Q: What does HSE06 (partly with r2SCAN force constants) + T-matrix and Boltzmann transport give for N at an interstitial site (Nᵢ) in beta-SiC (neutral charge state, 1 unpaired electron, defect concentration 1 × 10²⁰ cm⁻³) (remark: the same calculation in r2SCAN missed its lab check; leaves out scattering by the defect's spin or reorientation; from a small supercell, whose images affect the defect strongly)?
A: The defect contribution to the mean phonon scattering rate at 2 THz is 0.37 ns⁻¹, the defect contribution to the mean phonon scattering rate at 3 THz is 2.6 ns⁻¹, the defect contribution to the mean phonon scattering rate at 4 THz is 20 ns⁻¹, the defect contribution to the mean phonon scattering rate at 6 THz is 140 ns⁻¹, the defect contribution to the mean phonon scattering rate at 8 THz is 120 ns⁻¹ and the defect contribution to the mean phonon scattering rate at 12 THz is 77 ns⁻¹.